Calculated properties

HSE06 hybrid DFT gives the hydrogen interstitial (H_i) in the vicinity of the SiO<sub>2</sub>–4H-SiC(1-100) interface (distance to interface 1 = 2.3 Å, in a-SiO<sub>2</sub>, CN(O) = 1 at q = +1, CN(O) = 1 at q = -1) (remark: one site in one model; shallow levels aren't counted; probably a metastable form; the H stays a proton, with its electrons on the stack's own atoms; its depth differs with its charge) a trap charge state in equilibrium with E<sub>F</sub> at E<sub>v</sub> of 4H-SiC of 1 e and a thermodynamically stable charge state with the Fermi level at the 4H-SiC CBM of -1 e.